Simulation summary

Formula	Case	Theory	Remark	Result
diffusion of O along the (11-21)[1-100] symmetric tilt GB in hcp Ru	-	RPBE	the same calculation in r2SCAN missed its lab check	migration barrier of the interstitial O (along [1-100]) 0.87 eV; migration barrier of the interstitial O (along [11-2-6]) 0.87 eV
O diffusion along the Σ3 (112)[1-10] symmetric tilt grain boundary in fcc Al	-	RPBE	the same calculation in r2SCAN missed its lab check	migration barrier of the interstitial O (along [1-10]) 0.38 eV; migration barrier of the interstitial O (along [11-1]) 0.90 eV
O diffusion along the Σ5 (310)[001] symmetric tilt grain boundary in bcc Mo	-	r2SCAN	this method missed its lab check	migration barrier of the interstitial O (along [001]) 0.87 eV; migration barrier of the interstitial O (along [1-30]) 0.97 eV
O diffusion along the coincidence interface of Mo(110) with Ta-terminated WC-type TaN(0001)	15:14 coincidence cell, rotation angle 0.4°, TaN strained by 1.4% and -0.7%	r2SCAN	this method missed its lab check; an idealized interface	migration barrier of the interstitial O (along [-111]) 2.21 eV; migration barrier of the interstitial O (along [1-12]) 1.76 eV
intergranular diffusion of O in fcc Rh along the (321)[-111] symmetric tilt CSL boundary (Σ7)	-	r2SCAN	this method missed its lab check	migration barrier of the interstitial O (along [-111]) 0.53 eV; migration barrier of the interstitial O (along [1-45]) 0.89 eV
O diffusion along the Σ5 (310)[001] symmetric tilt grain boundary in fcc Cu	-	PBEsol	the same calculation in r2SCAN missed its lab check	migration barrier of the interstitial O (along [001]) 0.32 eV; migration barrier of the interstitial O (along [1-30]) 0.71 eV
O diffusion along the coincidence interface of Cu(111) with Ta-terminated WC-type TaN(0001)	matched at 4:3 surface cells, rotated by 30°, TaN strained by -0.6% and -0.6%	RPBE	the same calculation in r2SCAN missed its lab check; an idealized interface	migration barrier of the interstitial O (along [-101]) 1.27 eV; migration barrier of the interstitial O (along [1-21]) 1.27 eV